First-principles data

Within B3LYP-D4/C-PCM, the second intermediate in the aqueous cleavage of the B-O bond of B(OH)2-OSi(OH)3 (a cluster model of borosilicate glass) by OH⁻ (2 further explicit waters, etchant at 1 mol/L, associative path; at this point: adduct) is found to have a B–O(leaving group) distance of 1.480 Å.
Within ωB97X-D3(BJ), the product complex of the gas-phase ligand exchange Ir(acac)(cod) + BCl3 → Ir(cod)Cl + BCl2OC(CH3)(CHC(CH3)(O)) (singlet; acac: acetylacetonate, cod: 1,5-cyclooctadiene) is found to have a d(B–O) for the bond formed by the reaction of 1.47 Å and a Mayer bond index of the B-O bond that the reaction creates of 1.96.